First-principles data

r2SCAN+rVV10 gives Pca2₁ Hf0.75Zr0.25O2 with 6.25% Ti on the cation sites (fully relaxed, single Hf23Zr7Ti2O64 SQS) (remark: not checked against measurements) an isotropic aggregate bulk modulus, (KV + KR)/2 of 209 GPa and a VRH shear modulus of 115 GPa.
r2SCAN+rVV10 gives polar orthorhombic (Pca21) Hf0.5Zr0.5O2 with Ca on 6.25% of the cation sites and Ta on 12.5% of the cation sites (stress-free, one quasi-random Hf13Zr13Ta4Ca2O64 cell) (remark: not checked against measurements) an isotropic aggregate bulk modulus, (KV + KR)/2 of 206 GPa and a VRH shear modulus of 108 GPa.
HSE06 predicts that ZrO2:(Sc,W) in the polar Pca2₁ phase, on 12.5% and 6.25% of cation sites respectively (fully relaxed, single Zr26Sc4W2O64 SQS) (remark: not checked against measurements) has an isotropic aggregate bulk modulus, (KV + KR)/2 of 170 GPa and a VRH shear modulus of 95 GPa.
PBEsol gives polar orthorhombic (Pca21) ZrO2 with Al on 3.12% of the cation sites and Cl on 1.56% of the anion sites (stress-free, one quasi-random Zr31AlO63Cl cell) (remark: not checked against measurements) an isotropic aggregate bulk modulus, (KV + KR)/2 of 194 GPa and a VRH shear modulus of 97 GPa.
LDA gives Pca2₁ HfO2 with 6.25% Ho on cation sites, compensated by vacancies on 1.56% of O sites (fully relaxed, single Hf30Ho2O63 SQS) (remark: not checked against measurements) an isotropic aggregate bulk modulus, (KV + KR)/2 of 230 GPa and a VRH shear modulus of 110 GPa.
LDA predicts that ZrO2:(Ge,Ce) in the polar Pca2₁ phase, on 6.25% and 6.25% of cation sites respectively (fully relaxed, single Zr28Ge2Ce2O64 SQS) (remark: not checked against measurements; uncertain, as one strain is very soft) has an isotropic aggregate bulk modulus, (KV + KR)/2 of 207 GPa and a VRH shear modulus of 84 GPa.
r2SCAN+rVV10 gives P21/c monoclinic HfO2 with 6.25% Al and 6.25% Gd cation-site substitution and 3.12% compensating O-site vacancies (fully relaxed, single Hf28Al2Gd2O62 SQS) (remark: not checked against measurements) an isotropic aggregate bulk modulus, (KV + KR)/2 of 182 GPa and a VRH shear modulus of 79 GPa.
r2SCAN+rVV10 predicts that monoclinic (P21/c) Hf0.75Zr0.25O2 with Ba on 6.25% of the cation sites and compensating vacancies on 3.12% of the O sites (stress-free, one quasi-random Hf23Zr7Ba2O62 cell) (remark: not checked against measurements) has an isotropic aggregate bulk modulus, (KV + KR)/2 of 161 GPa and a VRH shear modulus of 93 GPa.
r2SCAN+rVV10 gives (Sc, W)-codoped t-Hf0.5Zr0.5O2 (P42/nmc) with dopants on 12.5% and 6.25% of cation sites, respectively (fully relaxed, single Hf13Zr13Sc4W2O64 SQS) (remark: not checked against measurements; the tetragonal cell is distorted, and is tetragonal only on average) an isotropic aggregate bulk modulus, (KV + KR)/2 of 155 GPa and a VRH shear modulus of 58 GPa.
PBEsol predicts that polar orthorhombic Hf0.5Zr0.5O2 (No. 29) with 1.56% of the anions replaced by C and 1.56% of the O sites vacant to balance charge (fully relaxed, single Hf16Zr16CO62 SQS) (remark: not checked against measurements) has an isotropic aggregate bulk modulus, (KV + KR)/2 of 217 GPa and a VRH shear modulus of 101 GPa.
r2SCAN+rVV10 predicts that Hf0.5Zr0.5O2:(Mg,Ta) in the polar Pca2₁ phase, on 3.12% and 6.25% of cation sites respectively (fully relaxed, single Zr15Hf14Ta2MgO64 SQS) (remark: not checked against measurements) has an isotropic aggregate bulk modulus, (KV + KR)/2 of 214 GPa and a VRH shear modulus of 112 GPa.
HSE06 gives polar orthorhombic (Pca21) ZrO2 with Ge on 3.12% of the cation sites and Sn on 3.12% of the cation sites (stress-free, one quasi-random Zr30GeSnO64 cell) (remark: not checked against measurements) an isotropic aggregate bulk modulus, (KV + KR)/2 of 180 GPa and a VRH shear modulus of 95 GPa.
LDA gives HfO2:(Y,W) in the polar Pca2₁ phase, on 6.25% and 3.12% of cation sites respectively (fully relaxed, single Hf29Y2WO64 SQS) (remark: not checked against measurements) an isotropic aggregate bulk modulus, (KV + KR)/2 of 230 GPa and a VRH shear modulus of 115 GPa.
r2SCAN+rVV10 gives thulium-doped ZrO2, monoclinic P21/c polymorph, 6.25% cation-site substitution, 1.56% of O sites vacant as compensation (fully relaxed, single Zr30Tm2O63 SQS) (remark: not checked against measurements) an isotropic aggregate bulk modulus, (KV + KR)/2 of 171 GPa and a VRH shear modulus of 90 GPa.
r²SCAN gives Pca2₁ Hf0.5Zr0.5O2 with 6.25% Na on cation sites, compensated by vacancies on 4.69% of O sites (fully relaxed, single Hf15Zr15Na2O61 SQS) (remark: not checked against measurements) an isotropic aggregate bulk modulus, (KV + KR)/2 of 191 GPa and a VRH shear modulus of 82 GPa.
PBEsol gives N/F anion-codoped Pca21 Hf0.5Zr0.5O2, N on 3.12% and F on 3.12% of the anion sublattice (fully relaxed, single Hf16Zr16O60N2F2 SQS) (remark: not checked against measurements) an isotropic aggregate bulk modulus, (KV + KR)/2 of 217 GPa and a VRH shear modulus of 107 GPa.
HSE06 gives HfO2:(Al,Mo) in the polar Pca2₁ phase, on 6.25% and 3.12% of cation sites respectively (fully relaxed, single Hf29Al2MoO64 SQS) (remark: not checked against measurements; uncertain, as one strain is very soft) an isotropic aggregate bulk modulus, (KV + KR)/2 of 170 GPa and a VRH shear modulus of 91 GPa.
r2SCAN+rVV10 gives (Sc, P) co-doped monoclinic Hf0.5Zr0.5O2 (P21/c) with 6.25% Sc and 6.25% P on the cation sites (fully relaxed, single Hf14Zr14Sc2P2O64 SQS) (remark: not checked against measurements) an isotropic aggregate bulk modulus, (KV + KR)/2 of 197 GPa and a VRH shear modulus of 83 GPa.
r2SCAN+rVV10 gives t-Hf0.5Zr0.5O2 (space group P42/nmc) co-doped with 6.25% Gd and 3.12% Ge on cation sites plus 1.56% compensating V_O per O site (fully relaxed, single Zr15Hf14Gd2GeO63 SQS) (remark: not checked against measurements) an isotropic aggregate bulk modulus, (KV + KR)/2 of 203 GPa and a VRH shear modulus of 64 GPa.
r2SCAN+rVV10 gives (Si, Ce) co-doped monoclinic Hf0.5Zr0.5O2 (P21/c) with 3.12% Si and 3.12% Ce on the cation sites (fully relaxed, single Hf15Zr15SiCeO64 SQS) (remark: not checked against measurements) an isotropic aggregate bulk modulus, (KV + KR)/2 of 213 GPa and a VRH shear modulus of 89 GPa.
HSE06 predicts that Hf0.5Zr0.5O2:(Sr,W) in the polar Pca2₁ phase, on 3.12% and 3.12% of cation sites respectively (fully relaxed, single Hf15Zr15SrWO64 SQS) (remark: not checked against measurements) has an isotropic aggregate bulk modulus, (KV + KR)/2 of 182 GPa and a VRH shear modulus of 103 GPa.
LDA predicts that Pca2₁ ZrO2 with 12.5% Tb on cation sites, compensated by vacancies on 3.12% of O sites (fully relaxed, single Zr28Tb4O62 SQS) (remark: not checked against measurements; a more distorted form of the stress-free polar phase is lower) has an isotropic aggregate bulk modulus, (KV + KR)/2 of 216 GPa and a VRH shear modulus of 87 GPa.
r2SCAN+rVV10 gives polar Pca21 ZrO2 containing 12.5 Al atoms per 100 cation sites and 3.12 compensating vacancies per 100 O sites (dopants successively filling adjacent cation sheets normal to [001]) (Zr28Al4O62 cell at its equilibrium lattice parameters) (remark: not checked against measurements; the polar phase is strongly distorted; uncertain, as one strain is very soft) an isotropic aggregate bulk modulus, (KV + KR)/2 of 184 GPa and a VRH shear modulus of 75 GPa.
LDA gives Hf0.5Zr0.5O2:(Zn,W) in the polar Pca2₁ phase, on 6.25% and 6.25% of cation sites respectively (fully relaxed, single Hf14Zr14Zn2W2O64 SQS) (remark: not checked against measurements) an isotropic aggregate bulk modulus, (KV + KR)/2 of 215 GPa and a VRH shear modulus of 103 GPa.